| compound | space group | case | functional | result |
|---|---|---|---|---|
| Tl2BaSe2O8 | R-3m, No. 166 | - | PBEsol | shear modulus (Hill average) 7.89 GPa; Young's modulus (Hill average) 22.11 GPa; elastic constant C11 46.70 GPa; elastic constant C12 39.25 GPa; elastic constant C13 26.65 GPa |
| In2AgMnTe4 | I-42m, No. 121 | - | PET-OMat-S (machine-learned potential) | shear modulus (Hill average) 8.99 GPa; Young's modulus (Hill average) 24.64 GPa; elastic constant C11 41.03 GPa; elastic constant C12 26.49 GPa; elastic constant C13 27.80 GPa; elastic constant C33 38.38 GPa |
| Ga2Li2S3Te | C2, No. 5 | - | MACE-MPA-0 (machine-learned potential) | shear modulus (Hill average) 18.83 GPa; Young's modulus (Hill average) 48.09 GPa; Poisson's ratio (Hill average) 0.277; longitudinal speed of sound in a polycrystal 4.216 km/s; transverse speed of sound in a polycrystal 2.342 km/s; elastic Debye temperature 273.9 K |
| NiRu2Ge2 | I4mm, No. 107 | - | MACE-MPA-0 (machine-learned potential) | shear modulus (Hill average) 74.73 GPa; Young's modulus (Hill average) 201.3 GPa; elastic constant C11 304.0 GPa; elastic constant C12 157.1 GPa; elastic constant C13 173.4 GPa; elastic constant C33 367.2 GPa |
| TiIrScSi2 | C2/m, No. 12 | - | PET-OMat-S (machine-learned potential) | shear modulus (Hill average) 79.41 GPa; Young's modulus (Hill average) 201.8 GPa; Poisson's ratio (Hill average) 0.270; longitudinal speed of sound in a polycrystal 5.986 km/s; transverse speed of sound in a polycrystal 3.358 km/s; elastic Debye temperature 440.7 K |
| AgSr2O2I | R-3m, No. 166 | - | r2SCAN | shear modulus (Hill average) 18.85 GPa; Young's modulus (Hill average) 50.19 GPa; elastic constant C11 81.51 GPa; elastic constant C12 38.84 GPa; elastic constant C13 29.98 GPa |
| MnK2Br4 | I4/mmm, No. 139 | constrained to the Rb2MnBr4 lattice | HSE06 | shear modulus (Hill average) 7.04 GPa; Young's modulus (Hill average) 17.80 GPa; elastic constant C11 27.91 GPa; elastic constant C12 5.35 GPa; elastic constant C13 6.99 GPa; elastic constant C33 19.45 GPa |
| Cu8PtCo2 | C2/m, No. 12 | - | EAM (force field) | shear modulus (Hill average) 57.76 GPa; Young's modulus (Hill average) 152.8 GPa; Poisson's ratio (Hill average) 0.323; longitudinal speed of sound in a polycrystal 4.546 km/s; transverse speed of sound in a polycrystal 2.326 km/s; elastic Debye temperature 342.6 K |
| Ca3ZnO | Pm-3m | - | MACE-MPA-0 (machine-learned potential) | shear modulus (Hill average) 26.88 GPa; Young's modulus (Hill average) 67.14 GPa; elastic constant C11 66.05 GPa; elastic constant C12 33.84 GPa; elastic constant C44 37.89 GPa; Poisson's ratio (Hill average) 0.249 |
| MoWZn2N4 | P-6m2, No. 187 | - | SevenNet-0 (machine-learned potential) | shear modulus (Hill average) 91.80 GPa; Young's modulus (Hill average) 252.9 GPa; elastic constant C11 473.5 GPa; elastic constant C12 276.1 GPa; elastic constant C13 256.8 GPa; elastic constant C33 571.0 GPa |
| MgCd3Se3Te | P3m1 | - | PET-OMAD-S+D3(BJ) (machine-learned potential) | shear modulus (Hill average) 11.94 GPa; Young's modulus (Hill average) 33.17 GPa; elastic constant C11 66.25 GPa; elastic constant C12 44.80 GPa; elastic constant C13 37.58 GPa; elastic constant C33 76.84 GPa |
| ordered MnAl0.5Ga0.5 | P4/mmm, No. 123 | - | SevenNet-0 (machine-learned potential) | shear modulus (Hill average) 44.26 GPa; Young's modulus (Hill average) 116.8 GPa; elastic constant C11 143.8 GPa; elastic constant C12 92.06 GPa; elastic constant C13 89.48 GPa; elastic constant C33 140.1 GPa |
| Sn2Cd2MgSe5 | R3m, No. 160 | ordered R3m structure with 30% unlike-atom pairs | PET-OMAD-S (machine-learned potential) | shear modulus (Hill average) 24.58 GPa; Young's modulus (Hill average) 64.68 GPa; elastic constant C11 87.91 GPa; elastic constant C12 37.65 GPa; elastic constant C13 46.81 GPa; elastic constant C33 88.89 GPa |
| Al3In3As5Sb | P3m1, No. 156 | - | PET-MAD-S 1.6 (machine-learned potential) | shear modulus (Hill average) 29.58 GPa; Young's modulus (Hill average) 76.10 GPa; elastic constant C11 101.2 GPa; elastic constant C12 39.69 GPa; elastic constant C13 33.35 GPa; elastic constant C33 119.6 GPa |
| InSm3O | Pm-3m, No. 221 | - | MACE-MPA-0 (machine-learned potential) | shear modulus (Hill average) 45.01 GPa; Young's modulus (Hill average) 113.3 GPa; elastic constant C11 137.6 GPa; elastic constant C12 48.29 GPa; elastic constant C44 45.26 GPa; Poisson's ratio (Hill average) 0.258 |
| In3Se2S | P3m1, No. 156 | - | rev-vdW-DF2 | shear modulus (Hill average) 14.75 GPa; Young's modulus (Hill average) 37.40 GPa; elastic constant C11 65.11 GPa; elastic constant C12 21.08 GPa; elastic constant C13 13.21 GPa |